DFT results

At the PBEsol level, the (10-10) surface of hexagonal Zr-Ir-Au-Al compound Zr3Ir2AuAl3 (No. 189) (film thickness 18.9 Å) shows an electron work function of 4.02 eV.
According to PBEsol, tetragonal Ba-Sr-Zn compound Ba2Sr2Zn (No. 139) has a theoretical band gap Eg of 0.00 eV.
At the r2SCAN level, tetragonal V-W-Mo-Pd compound VW7Mo4Pd4 (No. 107) (remark: doubtful: the average over energy may be far from the value at the Fermi level itself, and can even change the other way) shows a mean density of states in a window of roughly ±0.4 eV centred on EF of 0.704 states/eV per atom.
At the LDA level, Bi replacing Sn (site 1 of 3) in tetragonal Ir-Sn compound Ir5Sn7 (No. 107) (site fraction 1/21) (remark: doubtful: it includes the strain energy of another functional's geometry) shows a ΔE_sub of 0.69 eV.
According to r2SCAN, Nb replacing Y in orthorhombic yttrium orthoscandate (No. 62) (doped with 12.5% niobium) has a total magnetic moment per cell of 2 μ_B and a maximum local spin moment of 1.168 μ_B.
At the HSE06 level, Al substituting for Sn in Cd3SnSe4 (I-42m) (1 in 4) shows a ΔE_sub of -0.57 eV.
According to PBEsol, Ga replacing Hg (5-fold site) in triclinic mercuric tellurite (No. 2) (site fraction 1/8) (remark: doubtful: the moment doesn't fit the electron count, so bands are partly filled on this k-mesh) has a total magnetic moment per cell of 0.670 μ_B and a maximum local spin moment of 0.086 μ_B.
At the HSE06 level, the (110) surface of tetragonal V-Mo-Cr compound V4Mo4Cr (No. 139) (film thickness 19.2 Å) shows a mean density of states in a window of roughly ±0.2 eV centred on EF of 0.559 states/eV per atom.